film of PdHg(101) (P4/mmm) on CaSnF6(11-20) (R-3) | r²SCAN+rVV10 (remark: this method failed a lab check: work of separation) | work of interfacial separation 0.388 J m-2
KMnF3(111) (Pm-3m) covered by K2Te(111) (Fm-3m), fit 2 | r²SCAN+rVV10 with HSE06 band edges | hole barrier from the film into the substrate 2.10 eV | electron barrier from the substrate into the film -0.191 eV
TmOI(001) (P4/nmm) covered by InGaAs2(001) (P-4m2) [zincblende (100)] | r²SCAN+rVV10 with HSE06 band edges (remark: 4f levels left out) | hole barrier from the film into the substrate 1.65 eV | electron barrier from the substrate into the film -1.81 eV
film of PtGe2(010) (Pnnm) on KBr(100) (Fm-3m) | r²SCAN+rVV10 (remark: this method failed a lab check: work of separation) | work of interfacial separation 0.287 J m-2